IrNi₂CuPtAl₅ (space group Cm) was studied in MACE-MPA-0 (machine-learned potential), where its formation enthalpy equals -0.62 eV/atom.

Within r²SCAN, AlB2-type yttrium diboride is found to have a formation enthalpy of -0.64 eV/atom.

Within LDA, ordered Sn₀.₅Ge₀.₅Sb₂TeS₃ (space group Cm) is found to have a formation enthalpy of -0.28 eV/atom.

ordered Sn₀.₅Si₀.₅Ge₂N₄ (space group C2/m) was studied in PBEsol (remark: doubtful), where its formation enthalpy equals -0.18 eV/atom.